First-principles data

We ran PET-OMAD-S (machine-learned potential) on the LaZr2Ir2 (100) surface (I4/mmm, #139) (4.5 Å thick layer) and found that its surface energy is 1.40 J/m2.
When the Ta2Ru5As (100) surface (Pbam, #55) (13.5 Å thick layer) is calculated with DFT-PBEsol, the density of states within about 0.2 eV of the Fermi level is 0.632 states/eV per atom.
We ran BEEF-vdW on neutral In_Ga (8-fold site) in SrIn4Ga3 (P4/mmm, #123) (32-site supercell) and found that its density of states within about 0.4 eV of the Fermi level is 0.352 states/eV per atom.
We ran DFT-PBEsol on the Zn2Ga2Al3 (100) surface (C2/m, #12) (5.7 Å thick layer) (remark: doubtful) and found that its density of states within about 0.2 eV of the Fermi level is 0.314 states/eV per atom.
We ran DFT (r2SCAN) on ordered Ga2Se1.5Te1.5 (Cm, #8) and found that its electron effective mass is 0.21 m_e.
When W substituting for Te (6-fold site) in Te4O9 (R-3) (1 in 8) is calculated with rev-vdW-DF2, the lattice constant a is 9.436 Å, the lattice constant c is 14.21 Å, the mean distance from the doped site to its 6 nearest neighbours is 1.932 Å and the change in volume per atom is -0.522 %.
When BiAs3Te3 (Cm, #8) is calculated with DFT-PBEsol, the volume is 27.1 Å³/atom.
We ran MACE-MPA-0 (machine-learned potential) on LaScTiIr2 (I-4m2, #119) (remark: without LO-TO splitting) and found that its highest zone-center phonon is 267 cm-1.
When ordered Cu2Si0.5Ge0.5S3 (P1, #1) is calculated with DFT (LDA), the hole mass (harmonic mean over directions) is 0.461 m_e.
We ran DFT-PBEsol on neutral Vac_Al (site 3 of 4) in ordered Sc0.5Al0.5N (Pm, #6) (32-atom supercell, referenced to the pure elements) (remark: doubtful: the cell, or its vacuum, may be too small for this result) and found that its formation energy is 8.23 eV.
We ran SOGGA11 on neutral Mn_Ni (site 3 of 3) in Mn2Fe3Ni5 (P2/m, #10) (30-site supercell) (remark: doubtful: the cells may be in different spin or electronic states, so their differences needn't come from the stated change) and found that its density of states within about 0.4 eV of the Fermi level is 1.217 states/eV per atom.
When the Ba2La4Sb3O2 (101) surface (I4/mmm, #139) (4.8 Å thick layer) is calculated with BEEF-vdW, the density of states within about 0.2 eV of the Fermi level is 1.251 states/eV per atom.